When *CH2CHCHCH + *O → *CH2CHCHC + *OH on Ru(10-11) is calculated with r2SCAN+rVV10//rev-vdW-DF2 (remark: the same calculation in rev-vdW-DF2 missed its lab check), the barrier height from the separately adsorbed reactants is 1.24 eV.
We ran rev-vdW-DF2 on the step from cyclo[CCCHCH(O)CHCH]* and O* (initial state) to cyclo[CCCCHCH(O)CH]* and OH* (final state) on the Mo(110) facet (remark: this method missed its lab check) and found that its barrier height from the separately adsorbed reactants is 2.12 eV.